Computed values

- InGaZnO₄ quenched into the amorphous state at 270 K ps⁻¹, Ga atom (bonded to 5 O; 2.69 Å from the defect) at an O vacancy (charge +2; the missing O was bonded to 1 Ga and 2 Zn; nearest metals Zn at 2.2 Å, Zn at 2.4 Å, Ga at 2.5 Å, Ga at 2.7 Å and Ga at 2.7 Å): LAK on r2SCAN geometries (remark: such values missed their lab check; a learned potential made the glass; includes a lasting rearrangement of the glass) quadrupole coupling C_Q of ⁷¹Ga 16.5 MHz